| crystal | case | method | remark | Bader charge of Zr (ground state) [e] | Bader charge of Zr (with the core hole, counting its charge) [e] |
|---|---|---|---|---|---|
| bare monoclinic ZrO2(-111) | surface Zr atom (bonded to 6 O, and to I of the adsorbate; 1.3 Å below the adsorbate-free surface's top heavy atom) beside reacted HI (split into I (on Zr) and H (on O)), coverage 0.75 per nm² | r²SCAN on r²SCAN+rVV10 geometries | other products may be lower | 2.59 | 2.57 |